{"compound": "Mo", "space_group": "Im-3m", "system": "free-standing 1.42 nm thick (100) film, 9 atomic layers", "method": "PBEsol on rescaled r2SCAN geometries", "electronic density of states at the Fermi energy, N(EF) [states/(eV atom)]": 0.882}